PBEsol on r²SCAN geometries run on indium interstitial in amorphous TiB₂, relaxed from the largest voids, mean over sites (remark: the same calculation in r2SCAN missed its lab check; a learned potential made the glass; some hops end in hardly any well; the glass settled further at some sites; single hops understate the barrier to diffusion) finished: barrier of the easiest single hop = 3.19 eV
PBEsol on r²SCAN geometries run on rhenium interstitial in amorphous W₅₀Si₂₀N₃₀, relaxed from the largest voids, mean over sites (remark: the same calculation in r2SCAN missed its lab check; a learned potential made the glass; a lower path may be missing; single hops understate the barrier to diffusion) finished: barrier of the easiest single hop = 1.59 eV